Computed values

YNaSSe (R3m) | HISS | electron band mass 0.50 m_e
MgCN2 (R-3m), biaxially strained by +0.5% in the (11-20) plane | HSE | average volume per atom 11.0 Å³/atom
Sc2InYTe2 (P4mm) | r²SCAN (remark: without LO-TO splitting) | maximum zone-center phonon frequency (no LO-TO splitting) 260 cm^-1
In2Ti5Hf3 (C2) | PET-OMAD-S (machine-learned potential) | ΔEf -0.09 eV per atom
Nb2Mo5W (I4/mmm) | r²SCAN | ΔEf -0.10 eV per atom
Zn2Sn2SeTe3 (R3m) | HSE | N(E) within ~0.2 eV of EF 0.038 states/eV per atom
Al2GaN2P (Cm), biaxially strained by -1.2% in the (100) plane | r²SCAN | calculated lowest direct band-gap energy E_dir 0.294 eV
Mg5HgS3Se3 (P3m1) | GGA-PBEsol (remark: doubtful) | mean high-frequency relative permittivity 5.260 | n_avg (long-wavelength limit, mean over directions) 2.293
CdHg3S2Te2 (Amm2) | HSE | ΔEf -0.33 eV per atom
3R-GaAgO2, biaxially strained by -3% in the (0001) plane | r²SCAN | calculated Eg 1.06 eV; vs lab value: unstrained GaAgO2 (α, delafossite, R-3m): band gap 2.38 eV
RbTe (Pbam) | r²SCAN | average volume per atom 40.3 Å³/atom
Fe2Pb2OS2F2 (I4/mmm), biaxially strained by -2% in the (001) plane | r²SCAN | magnetization M 0.89 μB per atom
SnAl7Pt4 (P-43m) | TPSS (remark: doubtful: it includes the strain energy of another functional's geometry) | ΔEf -0.74 eV per atom
AlGa3P2As2 (Cmm2) | AK13 | calculated lowest direct band-gap energy E_dir 2.326 eV
AlIn4N2Sb3 (R3m) | r²SCAN (remark: doubtful) | N(E) within ~0.2 eV of EF 0.172 states/eV per atom
Rb4HIBr2 (P2/m) | GGA-PBEsol | lowest Γ-point phonon frequency excluding acoustic modes (imaginary reported as negative) 17.58 cm^-1 | mean high-frequency relative permittivity 2.732 | n_avg (long-wavelength limit, mean over directions) 1.653